Na3VTe4 (R3m), at 1.5 GPa; DFT-LDA; average volume per atom: 26.5 A^3/atom
Ta₂VSiC₄ (P3m1); DFT (PBEsol); average volume per atom: 12.2 A^3/atom
Ti4AlC2N3 (R3m); GFN1-xTB (tight binding); average volume per atom: 8.9 A^3/atom
cobalt nickel arsenide CoNiAs (F4̄3m); OFR2; average volume per atom: 12.8 A^3/atom
Sc₆SeTe₈ (P3m1), biaxially strained by +1% in the (0001) plane; rev-vdW-DF2; average volume per atom: 29.3 A^3/atom
Ca₈BiAsTe₄Br₂ (C222); DFT (PBEsol); average volume per atom: 30.0 A^3/atom
Mg3La2LuN3O3 (C2/m); HISS; average volume per atom: 14.2 A^3/atom
L10 NiPt (P4/mmm), biaxially strained by +2.4% in the (100) plane; r2SCAN meta-GGA; average volume per atom: 13.5 A^3/atom
lithium tantalum oxide LiTaO₂ (P6₃/mmc); SevenNet-0+D3(BJ) (machine-learned potential); average volume per atom: 9.5 A^3/atom
V₅Se₂S₂ (C2/m), biaxially strained by +1.2% in the (001) plane; HSE12s; average volume per atom: 14.6 A^3/atom
CoNi₃Cu₄ intermetallic (R3m); EAM (force field); average volume per atom: 11.4 A^3/atom
TaWCo3Ni3 (Amm2); r2SCAN meta-GGA; average volume per atom: 11.6 A^3/atom